DFT results

When a freestanding 1.28 nm (0001) film of WC (tungsten carbide) (space group P-6m2) (9 atomic layers, both faces W-terminated, with 6.8 Cl atoms/nm² adsorbed in an ordered layer on the top face, 300 K, current along [11-20]) is calculated with r2SCAN (remark: not checked against measurements; the adsorbed atoms are so close that they probably repel and overlap), the ballistic electrical conductance per unit transverse length is 5.53 G₀/nm, the conductance per unit cross-section in the ballistic limit is 0.335 ×10¹⁵ S/m², the ballistic conductance per unit area normalised by its bulk value is 1.27, the bulk-normalized conductivity (CRTA, same τ as bulk) is 0.998 and the fraction of the adsorbate-free film's ballistic conductance along the same lattice direction is 0.851.
When a freestanding 1.19 nm (110) film of ZrSi2 (zirconium disilicide) (space group Cmcm) (20 atomic layers, both faces Si-terminated and cut 0.37 Å above the next Si layer, 300 K, current along [1-10]) is calculated with PBEsol + non-self-consistent spin-orbit coupling on rescaled r2SCAN geometries (remark: not checked against measurements), the ballistic electrical conductance per unit width with a rigid -0.2 eV shift of the Fermi level is 3.34 G₀/nm, the ballistic electrical conductance per unit width with a rigid -0.1 eV shift of the Fermi level is 3.05 G₀/nm, the ballistic electrical conductance per unit width with a rigid +0.1 eV shift of the Fermi level is 4.09 G₀/nm and the ballistic electrical conductance per unit width with a rigid +0.2 eV shift of the Fermi level is 4.00 G₀/nm.
We ran PBEsol + non-self-consistent spin-orbit coupling on rescaled r2SCAN geometries on a freestanding 0.83 nm (101) film of IrSi (iridium monosilicide) (space group Pnma) (12 atomic layers, both faces Ir-terminated and cut 0.21 Å above the next Si layer, 300 K, current along [010]) (remark: not checked against measurements; functionals differ widely on its moments) and found that its ballistic electrical conductance per unit transverse length is 7.59 G₀/nm, its conductance per unit cross-section in the ballistic limit is 0.709 ×10¹⁵ S/m², its ballistic conductance per unit area normalised by its bulk value is 1.04 and its bulk-normalized conductivity (CRTA, same τ as bulk) is 0.627.
When a freestanding 1.21 nm (110) film of Rh (rhodium) (space group Fm-3m) (9 atomic layers, with 9.8 H atoms/nm² adsorbed in an ordered layer on the top face, 300 K, current along [1-10]) is calculated with r2SCAN (remark: not checked against measurements; magnetic here, unlike the bulk, perhaps spuriously; functionals differ widely on its moments), the ballistic electrical conductance per unit transverse length is 23.9 G₀/nm, the conductance per unit cross-section in the ballistic limit is 1.53 ×10¹⁵ S/m², the ballistic conductance per unit area normalised by its bulk value is 0.661, the bulk-normalized conductivity (CRTA, same τ as bulk) is 0.501, the percentage of ballistic conductance carried by majority-spin electrons is 52 % and the fraction of the adsorbate-free film's ballistic conductance along the same lattice direction is 0.917.
We ran PBEsol on a freestanding 0.79 nm (0001) film of Co (cobalt) (space group P6_3/mmc) (4 atomic layers, with 9.6 H atoms/nm² adsorbed in an ordered layer on the top face, 300 K, current along [11-20]) (remark: not checked against measurements) and found that its ballistic electrical conductance per unit width with a rigid -0.2 eV shift of the Fermi level is 9.16 G₀/nm, its ballistic electrical conductance per unit width with a rigid -0.1 eV shift of the Fermi level is 9.78 G₀/nm, its ballistic electrical conductance per unit width with a rigid +0.1 eV shift of the Fermi level is 11.7 G₀/nm and its ballistic electrical conductance per unit width with a rigid +0.2 eV shift of the Fermi level is 12.8 G₀/nm.
When a freestanding 1.09 nm (110) film of Ru2Al3 (space group I4/mmm) (5 atomic layers, 300 K, current along [1-1-1]) is calculated with PBEsol on rescaled r2SCAN geometries (remark: not checked against measurements), the ballistic electrical conductance per unit width with a rigid -0.2 eV shift of the Fermi level is 4.71 G₀/nm, the ballistic electrical conductance per unit width with a rigid -0.1 eV shift of the Fermi level is 4.76 G₀/nm, the ballistic electrical conductance per unit width with a rigid +0.1 eV shift of the Fermi level is 5.38 G₀/nm and the ballistic electrical conductance per unit width with a rigid +0.2 eV shift of the Fermi level is 5.60 G₀/nm.
When a freestanding 3.95 nm (110) film of Ir (iridium) (space group Fm-3m) (29 atomic layers, 300 K, current along [1-10]) is calculated with RPBE on rescaled r2SCAN geometries (remark: not checked against measurements; a lower magnetic state may have been missed), the ballistic electrical conductance per unit width with a rigid -0.2 eV shift of the Fermi level is 76.3 G₀/nm, the ballistic electrical conductance per unit width with a rigid -0.1 eV shift of the Fermi level is 76.9 G₀/nm, the ballistic electrical conductance per unit width with a rigid +0.1 eV shift of the Fermi level is 81.4 G₀/nm and the ballistic electrical conductance per unit width with a rigid +0.2 eV shift of the Fermi level is 83.4 G₀/nm.
When a freestanding 0.75 nm (101) film of CuAl2 (copper dialuminide) (space group I4/mcm) (12 atomic layers, both faces Al-terminated and cut 0.34 Å above the next Cu layer, with 4.3 Cl atoms/nm² adsorbed in an ordered layer on the top face, 300 K, current along [1-1-1]) is calculated with PBEsol on rescaled r2SCAN geometries (remark: not checked against measurements), the ballistic electrical conductance per unit width with a rigid -0.2 eV shift of the Fermi level is 4.71 G₀/nm, the ballistic electrical conductance per unit width with a rigid -0.1 eV shift of the Fermi level is 4.99 G₀/nm, the ballistic electrical conductance per unit width with a rigid +0.1 eV shift of the Fermi level is 5.28 G₀/nm and the ballistic electrical conductance per unit width with a rigid +0.2 eV shift of the Fermi level is 4.33 G₀/nm.
When a freestanding 3.92 nm (0001) film of Ta2N (ditantalum nitride) (space group P-3m1) (24 atomic layers, both faces Ta-terminated and cut 1.26 Å above the next N layer, 300 K, current along [1-100]) is calculated with r2SCAN (remark: not checked against measurements), the ballistic electrical conductance per unit transverse length is 26.3 G₀/nm, the conductance per unit cross-section in the ballistic limit is 0.519 ×10¹⁵ S/m², the ballistic conductance per unit area normalised by its bulk value is 0.736 and the bulk-normalized conductivity (CRTA, same τ as bulk) is 0.588.
We ran r2SCAN on a free-standing 2.95 nm thick (110) film of WSi2 (space group I4/mmm) (13 atomic layers, 300 K, current along [1-1-1]) (remark: not checked against measurements) and found that its ballistic electrical conductance per unit width with a rigid -0.2 eV shift of the Fermi level is 10.6 G₀/nm, its ballistic electrical conductance per unit width with a rigid -0.1 eV shift of the Fermi level is 8.82 G₀/nm, its ballistic electrical conductance per unit width with a rigid +0.1 eV shift of the Fermi level is 8.81 G₀/nm and its ballistic electrical conductance per unit width with a rigid +0.2 eV shift of the Fermi level is 8.96 G₀/nm.
When a freestanding 1.93 nm (111) film of TaC (tantalum carbide) (space group Fm-3m) (15 atomic layers, both faces Ta-terminated, 300 K, current along [1-21]) is calculated with PBEsol on rescaled r2SCAN geometries (remark: not checked against measurements), the ballistic electrical conductance per unit width with a rigid -0.2 eV shift of the Fermi level is 14.4 G₀/nm, the ballistic electrical conductance per unit width with a rigid -0.1 eV shift of the Fermi level is 14.8 G₀/nm, the ballistic electrical conductance per unit width with a rigid +0.1 eV shift of the Fermi level is 12.5 G₀/nm and the ballistic electrical conductance per unit width with a rigid +0.2 eV shift of the Fermi level is 13.0 G₀/nm.
When a freestanding 4.94 nm (110) film of W (tungsten) (space group Im-3m) (22 atomic layers, 300 K, current along [1-1-1]) is calculated with r2SCAN (remark: not checked against measurements), the ballistic electrical conductance per unit width with a rigid -0.2 eV shift of the Fermi level is 52.6 G₀/nm, the ballistic electrical conductance per unit width with a rigid -0.1 eV shift of the Fermi level is 53.4 G₀/nm, the ballistic electrical conductance per unit width with a rigid +0.1 eV shift of the Fermi level is 60.0 G₀/nm and the ballistic electrical conductance per unit width with a rigid +0.2 eV shift of the Fermi level is 65.7 G₀/nm.
We ran r2SCAN on a freestanding 1.48 nm (11-20) film of Pd2Al3 (space group P-3m1) (7 atomic layers, 300 K, current along [1-100]) (remark: not checked against measurements) and found that its ballistic electrical conductance per unit width with a rigid -0.2 eV shift of the Fermi level is 9.95 G₀/nm, its ballistic electrical conductance per unit width with a rigid -0.1 eV shift of the Fermi level is 10.2 G₀/nm, its ballistic electrical conductance per unit width with a rigid +0.1 eV shift of the Fermi level is 9.12 G₀/nm and its ballistic electrical conductance per unit width with a rigid +0.2 eV shift of the Fermi level is 9.49 G₀/nm.
We ran RPBE on rescaled r2SCAN geometries on a freestanding 1.65 nm (101) film of Pt2Si (diplatinum silicide) (space group I4/mmm) (15 atomic layers, both faces Pt-terminated and cut 0.82 Å above the next Si layer, 300 K, current along [1-1-1]) (remark: not checked against measurements) and found that its ballistic electrical conductance per unit transverse length is 11.3 G₀/nm, its conductance per unit cross-section in the ballistic limit is 0.526 ×10¹⁵ S/m², its ballistic conductance per unit area normalised by its bulk value is 0.670 and its bulk-normalized conductivity (CRTA, same τ as bulk) is 0.505.